Computed values

tetragonal Ru₂LaSiAs (I4mm, no. 107) was studied in SG4 (remark: doubtful: it includes the strain energy of another functional's geometry), where its heat of formation equals -0.90 eV/atom. The (110) surface of monoclinic Sn₂AuPd₈ (C2/m, no. 12) (slab thickness = 7.8 Å) was studied in HSE06 (remark: doubtful: it includes the strain energy of another functional's geometry), where its surface energy equals 1.35 J/m2. A neutral Pt vacancy defect (site 3 of 3) in monoclinic InPt₃ (C2/m, no. 12) (32-atom supercell, Pt-rich conditions) was studied in AM05 (remark: doubtful: it includes the strain energy of another functional's geometry), where its formation energy E_f equals 1.22 eV. The (100) surface of monoclinic ZnCu₃Pt (C2/m, no. 12) (slab thickness = 8.2 Å) was studied in HSE06 (remark: doubtful: it includes the strain energy of another functional's geometry), where its surface energy equals 1.31 J/m2.